Computed values

Pt8PdAl2 (space group C2/m), (001) surface, 5.9 Å film; vdW-DF3-opt2; electronic density of states near the Fermi level (within about 0.2 eV): 0.855 states/eV per atom
monoclinic Ag₂AlTe₃(010) (space group Cc), 19.9 Å thick film; r2SCAN+SOC; electronic density of states near the Fermi level (within about 0.2 eV): 0.543 states/eV per atom